With DFT (r2SCAN), we obtain for Cu8C (Fm-3m) a magnetic moment of 0.00 μ_B/atom.